Simulation summary

a-InGaZnO₄ (cooling rate 270 K/ps), O atom (bonded to 1 In, 2 Ga and 1 Zn; to 1 In and 2 Ga without the defect; 2.51 Å from the defect) at interstitial H (charge -1; as H on metal; nearest metals Ga at 1.6 Å, Ga at 2.2 Å, In at 2.2 Å, Ga at 2.8 Å and Zn at 3.0 Å)
functional: LAK on r2SCAN geometries
remark: such values missed their lab check; a learned potential made the glass; usually not the lowest form at this charge
¹⁷O quadrupolar coupling constant C_Q: -2.25 MHz